At the r²SCAN+rVV10 level, monoclinic Rb2PaNpTe4 (P2/m, No. 10) shows a Rb 4p orbital occupancy per atom of 6.0, a barycentre of the filled part of the Rb 4p band referenced to the Fermi energy of -12.67 eV, a Pa 6d orbital occupancy per atom of 2.4, a Pa 5f orbital occupancy per atom of 1.9, a barycentre of the filled part of the Pa 5f band referenced to the Fermi energy of -0.75 eV and a Np 6d orbital occupancy per atom of 2.0.